Calculated properties

r²SCAN+rVV10 gives cubic K3SbTe4 [I-43m] an electron effective mass of 0.43 m_0.
DFT (r2SCAN) predicts that monoclinic Cs2KSn2F7 [C2/m] has an electron effective mass of 0.68 m_0.
DFT (r2SCAN) gives monoclinic Ba6Pd5O15 [C2] an electron effective mass of 4.20 m_0.
r²SCAN+U predicts that rhombohedral Cr(OH)3 [R-3] has an electron effective mass of 2.10 m_0.
DFT (r2SCAN) predicts that tetragonal K2BaRhO4 [I-4m2] has an electron effective mass of 5.40 m_0.
DFT (r2SCAN) gives triclinic Pb2V2O5(SeO3)2 [P-1] an electron effective mass of 9.40 m_0.
r²SCAN+rVV10 gives rhombohedral K3Y3USe8 [R-3m] an electron effective mass of 9.60 m_0.
r²SCAN+rVV10 predicts that triclinic C24H40FeN2O4 [P-1] has an electron effective mass of 34.00 m_0.
r²SCAN+U gives rhombohedral PbCo2(AsO4)2 [R-3] an electron effective mass of 0.68 m_0.
r²SCAN+rVV10 gives monoclinic Sr4GeTeBr2 [P2/m] an electron effective mass of 0.40 m_0.
r²SCAN+rVV10 gives monoclinic K2PuCl4F2 [C2/m] an electron effective mass of 27.00 m_0.
DFT (r2SCAN) predicts that SrBi2O3(TeO3) [R3] has an electron effective mass of 1.20 m_0.
r²SCAN+rVV10 predicts that ThP2O6F2 [P-3m1] has an electron effective mass of 7.60 m_0.
r²SCAN+rVV10 predicts that monoclinic C14H16MnN2O6 [P21/c] has an electron effective mass of 5.50 m_0.
r²SCAN+rVV10 predicts that monoclinic BiInCl6 [C2] has an electron effective mass of 1.90 m_0.
DFT (r2SCAN) predicts that triclinic Hg2CdO2(SeO4) [P-1] has an electron effective mass of 0.41 m_0.